We ran ωB97M-V//r2SCAN+rVV10 on the ligand transfer F* + WCl6 → Cl* + WFCl5, which hands Cl to a top Hf atom (originally bonded to 6 F) on HfF4(100) (1.52 nm² cell) (remark: r2SCAN+rVV10 missed its lab check on barriers; a more strongly bound state lies off this path) and found that its overall barrier (largest rise from any state to a later one, desorption included) is 0.94 eV.

When the ligand transfer F* + AlCl(CH3)2 → CH3* + AlFCl(CH3), which hands CH3 to the added Zn atom (originally bonded to 5 F) on ZnF2(110) with one added ZnF2 unit (1.65 nm² cell) is calculated with rev-vdW-DF2//r2SCAN+rVV10 (remark: r2SCAN+rVV10 missed its lab check on barriers; a higher saddle may lie on the way; a more strongly bound state lies off this path; a surface atom is also pulled from its site), the overall barrier (largest rise from any state to a later one, desorption included) is 1.67 eV.

We ran rev-vdW-DF2 on near-surface diffusion of N deeper into Si/Ti-terminated Ti5Si3(0001) (2.1 × 10¹⁴ N atoms/cm², migration from the most favorable site no deeper than 2.15 Å to the most favorable one 2.15–4.3 Å deep) (remark: not checked against measurements) and found that its overall barrier (without zero-point energy) is 3.40 eV, its zero-point correction to the barrier is -0.02 eV and its rate prefactor (300 °C) is 8.1e+12 s⁻¹.

When the reaction O-H* + O-HfCl3* → (O)2HfCl2* + HCl (later ligand exchange; following O-H* + HfCl4 → O-HfCl3* + HCl; the grafted Hf is bonded to two O and one OH of the surface) on hydroxylated monoclinic ZrO2(001) with 7.5 bridging OH/nm² (1.07 nm² slab cell) is calculated with r2SCAN+rVV10 (remark: this method missed its lab check on barriers; a lower path may exist; the path ends above the lowest product, and the step's own rise may be far lower; the saddle may be that of another motion), the overall barrier (largest rise from any state to a later one, desorption included) is 2.34 eV.

When the etch step (*O)SiF3 + HF(g) + NH3(g) → *OH + NH3(g) + SiF4(g) (HF breaking the last Si-O back bond, with NH3 as the proton's relay; once the site has reacted with 2 HF) on α-cristobalite SiO2(101) with 4.9 NH2 per nm² (1.63 nm² cell) is calculated with rev-vdW-DF2//r2SCAN+rVV10 (remark: r2SCAN+rVV10 missed its lab check on barriers; a better way to the gas may need less; the surface is metastable, as it has a lower form), the overall barrier (largest rise from any state to a later one, desorption included) is 1.70 eV.

We ran rev-vdW-DF2 on inward diffusion of F at the stepped Ir(211) surface (the most weakly bound atom of an adsorbed layer of 5.5 F atoms/nm² (4 per cell), with the others left on the surface, from its most stable site on the surface to that up to 2.15 Å deep) (remark: not checked against measurements; the saddle leads to a state with a displaced host atom) and found that its overall barrier (without zero-point energy) is 4.91 eV, its zero-point correction to the barrier is -0.02 eV and its rate prefactor (300 °C) is 1.6e+12 s⁻¹.

When diffusion of subsurface F toward the Mo(100) surface (F areal density 1.3 nm⁻², from the energetically preferred site 2.15–4.3 Å below the surface to that in the top 2.15 Å) is calculated with BEEF-vdW on rescaled rev-vdW-DF2 geometries (remark: not checked against measurements), the overall barrier (without zero-point energy) is 0.28 eV.

We ran HSE06-D3(BJ)//r2SCAN+rVV10 on the reaction O-H* + Sn(hmds)2 → O-Sn(hmds)* + SiMe3(NHSiMe3) (first ligand exchange; hmds = bis(trimethylsilyl)amido) on hydroxylated rutile SnO2(110) with 4.7 terminal OH and 4.7 bridging OH per nm² (1.29 nm² slab cell) (remark: r2SCAN+rVV10 missed its lab check on barriers; other bonds change too; sensitive to the slab's thickness; the path ends above the lowest product, and the step's own rise may be far lower) and found that its overall barrier (largest rise from any state to a later one, desorption included) is 1.04 eV.

When the reaction O-H* + In(acac)3 → O-In(acac)2* + Hacac (first ligand exchange) on hydroxylated α-phase Al2O3(0001) at 15.3 bridging OH per nm² (periodic cell with a 1.37 nm² cross section) is calculated with HSE06-D3(BJ)//r2SCAN+rVV10 (remark: r2SCAN+rVV10 missed its lab check on barriers; a higher saddle may lie on the way), the overall barrier (largest rise from any state to a later one, desorption included) is 1.34 eV.

We ran ωB97M-V//r2SCAN+rVV10 on the reaction S-H* + SiH3(NiPr2) → S-SiH3* + HNiPr2 (first ligand exchange) on zinc-blende ZnS(110), with one H2S for each top Zn, a third of them split into SH and H (1.22 nm² cell) (remark: r2SCAN+rVV10 missed its lab check on barriers; a barrierless path may exist; a lower path may exist; the path ends above the lowest product, and the step's own rise may be far lower; the reference surface relaxed to a lower form) and found that its overall barrier (largest rise from any state to a later one, desorption included) is 1.26 eV.

We ran ωB97M-V//r2SCAN+rVV10 on the etch step (*C)3CH + OH(g) → (*C)3C• + H2O(g) (OH• taking H) on C(111):H diamond surface, one H per top C atom (lateral cell area of 0.88 nm²) (remark: r2SCAN+rVV10 missed its lab check on barriers; no saddle was found; semilocal DFT tends to lower or remove radicals' barriers) and found that its overall barrier (largest rise from any state to a later one, desorption included) is 0.30 eV.

We ran r2SCAN+rVV10 on the etch step *Ta + *OH + HCl(g) + H2O(g) → *Ta-Cl + H2O(g) + H2O(g) (HCl turning OH into H2O, with H2O as the proton's relay) on OH-functionalized amorphous Ta2O5 at 4.7 OH/nm² (r(Ta–O) 1.90, 1.90, 1.90, 2.04, 2.09 and 2.10 Å in the initial state, 1.27 nm² cell) (remark: not checked against measurements; a better way to the gas may need less; a higher saddle may lie on the way; one patch of a glass that a learned potential made; the saddle covers only a later part of the step; the surface is metastable, as it has a lower form) and found that its overall barrier (largest rise from any state to a later one, desorption included) is 2.00 eV.

When inward diffusion of C at the Si/Ti-terminated C54-TiSi2(131) surface (axes a < b < c, 1.4 C atoms/nm², from its most stable site on the surface to that up to 2.15 Å deep) is calculated with BEEF-vdW on rescaled rev-vdW-DF2 geometries (remark: not checked against measurements; the highest saddle may be that of a move along the surface; the saddle leads to a state with a displaced host atom), the overall barrier (without zero-point energy) is 0.65 eV.

We ran r2SCAN+rVV10 on rescaled rev-vdW-DF2 geometries on near-surface diffusion of Cl deeper into Co/Si-terminated CoSi(100) (1.3 Cl/nm², surface → subsurface (2.15–4.3 Å), most stable sites) (remark: not checked against measurements; the slab may have a lower magnetic state; a lower route may have been missed; the saddle leads to a state with a displaced host atom) and found that its overall barrier (without zero-point energy) is 10.62 eV.

We ran RPBE on rescaled rev-vdW-DF2 geometries on outward diffusion of F at the Si-terminated IrSi(011) surface (axes b < a < c, 1.3 F atoms/nm², from its most stable site 2.15 to 4.3 Å deep to that up to 2.15 Å deep) (remark: not checked against measurements; a whole plane shifted sideways, so it may depend on the slab's size) and found that its overall barrier (without zero-point energy) is 0.42 eV.

We ran rev-vdW-DF2 on migration of the O atom deeper into Ti at its (0001) surface (1.9 × 10¹⁴ O atoms/cm², migration from the most favorable site no deeper than 2.15 Å to the most favorable one 2.15–4.3 Å deep) (remark: this method missed its lab check; magnetic, but relaxed without spin; a lower route may have been missed) and found that its overall barrier (without zero-point energy) is 1.47 eV, its zero-point correction to the barrier is -0.03 eV and its rate prefactor (300 °C) is 8.9e+12 s⁻¹.

When N diffusing outward at the Al-terminated γ-phase TiAl(110) surface (indices of the four-atom cell, 1.5 N atoms/nm², from its most stable site 2.15 to 5 Å deep to that up to 2.15 Å deep) is calculated with r2SCAN+rVV10 on rescaled rev-vdW-DF2 geometries (remark: not checked against measurements; the slab may have a lower magnetic state), the overall barrier (without zero-point energy) is 2.36 eV.

We ran RPBE//r2SCAN+rVV10 on the ligand transfer F* + Hacac → acac* + HF, which hands acac to the added Ga atom (originally bonded to 6 F) on GaF3(01-12) with one added GaF3 unit (2.01 nm² cell) (remark: r2SCAN+rVV10 missed its lab check on barriers; a bond has opened before the start, over an unknown barrier; a higher saddle may lie on the way; the barrier may be largely the molecule's release from another site; the product has a lower form) and found that its overall barrier (largest rise from any state to a later one, desorption included) is 0.87 eV.

We ran RPBE//r2SCAN+rVV10 on the reaction N-H* + Ti(NMe2)4 → N-Ti(NMe2)3* + HNMe2 (first ligand exchange) on GaN(10-10) terminated by Ga–NH2 and N–H groups (one per surface Ga and N, respectively) (periodic cell with a 0.99 nm² cross section) (remark: r2SCAN+rVV10 missed its lab check on barriers; includes a rearrangement after desorption) and found that its overall barrier (largest rise from any state to a later one, desorption included) is 2.44 eV.

We ran ωB97M-V//r2SCAN+rVV10 on the reaction O-H* + Zr(NMe2)4 → O-Zr(NMe2)3* + HNMe2 (first ligand exchange) on hydroxylated anatase TiO2(001) surface with a terminal OH density of 4.7 nm⁻² (1.28 nm² slab cell) (remark: r2SCAN+rVV10 missed its lab check on barriers; no saddle was found; other bonds change too) and found that its overall barrier (largest rise from any state to a later one, desorption included) is 0.98 eV.

We ran RPBE//r2SCAN+rVV10 on the reaction O-H* + ZrCp(NMe2)3 → O-Zr(C5H5)(NMe2)2* + HNMe2 (first ligand exchange) on hydroxyl-covered (0001) face of hexagonal La2O3 with an areal density of 10.0 OH nm⁻² (1.20 nm² slab cell) (remark: r2SCAN+rVV10 missed its lab check on barriers; the path ends above the lowest product, and the step's own rise may be far lower) and found that its overall barrier (largest rise from any state to a later one, desorption included) is 1.35 eV.

When migration of the O atom deeper into Pd at its (111) surface (10.1 oxygen adatoms per square nanometer (6 per cell), all left on the surface but the most weakly bound, which moves from its best surface site to its best buried site no deeper than 2.15 Å) is calculated with BEEF-vdW on rescaled rev-vdW-DF2 geometries (remark: not checked against measurements; the highest saddle may be that of a move along the surface; the saddle leads to a state with another adatom moved), the overall barrier (without zero-point energy) is 0.55 eV.

We ran RPBE//r2SCAN+rVV10 on the ligand transfer F* + SiCl3(CH3) → Cl* + SiFCl2(CH3), which hands Cl to a top Zn atom (originally bonded to 4 F and 1 O) on fluorinated wurtzite ZnO(10-10), with 11.9 F per nm² (1.34 nm² cell) (remark: r2SCAN+rVV10 missed its lab check on barriers; a more strongly bound state lies off this path; the surface is metastable, as it has a lower form) and found that its overall barrier (largest rise from any state to a later one, desorption included) is 1.23 eV.

We ran rev-vdW-DF2//r2SCAN+rVV10 on the etch step *SbH2 + *SbH → *Sb + SbH3(g) (SbH3 forming from SbH2 and a neighbouring SbH; once the site has reacted with 3 HBr) on adsorbate-free GaSb(110) (periodic slab with a lateral area of 1.58 nm²) (remark: not checked against measurements; a better way to the gas may need less; a higher saddle may lie on the way; includes a rearrangement after desorption; other bonds change too; the initial surface may have a lower form; the path doesn't form the gaseous product) and found that its overall barrier (largest rise from any state to a later one, desorption included) is 1.41 eV.

When the ligand transfer F* + HCOOH → HCOO* + HF, which hands HCOO to a top Zr atom (originally bonded to 6 F) on β-ZrF4 (100) surface (lateral cell area of 1.54 nm²) is calculated with r2SCAN+rVV10 (remark: this method missed its lab check on barriers; the product has a lower form; the saddle may be that of another motion), the overall barrier (largest rise from any state to a later one, desorption included) is 2.14 eV.

We ran r2SCAN+rVV10 on the etch step *In + *OH + HF(g) + H2O(g) → *In-F + H2O(g) + H2O(g) (HF turning OH into H2O, with H2O as the proton's relay) on hydroxylated bixbyite In2O3(111) (3.4 bridging OH nm⁻²) (periodic slab with a lateral area of 1.78 nm²) (remark: not checked against measurements; a higher saddle may lie on the way; includes a rearrangement after desorption; no saddle was found; the barrier from the intact adsorbed state is unknown) and found that its overall barrier (largest rise from any state to a later one, desorption included) is 1.98 eV.